hcp-Ru STGB (20-21)[1-210] with Mo solute, one solute atom per 0.72 nm²
functional: r²SCAN
remark: not checked against measurements; the host has moments that may be an artifact
ΔE_seg,FS from substitutional bulk Ru, minimum-energy site on either fracture surface, negative if bound: -0.39 eV